Simulation summary

SnPd2Nb [Fm-3m, No. 225]
functional: r²SCAN
density of states within about 0.2 eV of the Fermi energy: 0.601 states/eV per atom
Fermi velocity averaged over the Fermi surface: 4.174 10⁵ m/s

AlMgY2 [P4/mmm, No. 123], on the lattice of Y2ZnAl
functional: rSCAN
density of states within about 0.2 eV of the Fermi energy: 0.553 states/eV per atom
Fermi velocity averaged over the Fermi surface: 3.363 10⁵ m/s